DFT results

Sn2SiS4 (100) surface (space group #4)
functional: r2SCAN+rVV10
E_surf: 0.31 J/m²

Cs2WO3S (space group P-3), (10-11) surface
functional: DFT-r2SCAN
remark: perhaps lowered by a distortion
E_surf: 0.12 J/m²

Li2BaW2O8 (211) surface (space group #15)
functional: DFT-r2SCAN
E_surf: 0.43 J/m²

ZnAlNOF6 (001) surface (space group #12)
functional: DFT-r2SCAN
E_surf: 0.42 J/m²

CaInSn2 (space group P4/mmm), (100) surface
functional: DFT-r2SCAN
E_surf: 0.57 J/m²

LiAgAl2S4 (110) surface (space group #82)
functional: r2SCAN+rVV10
E_surf: 0.76 J/m²

Sr3Mg6Sn2Si3 (10-13) surface (space group #176)
functional: DFT-r2SCAN
E_surf: 0.81 J/m²

YMgAu2 (331) surface (space group #225)
functional: DFT-r2SCAN
E_surf: 1.10 J/m²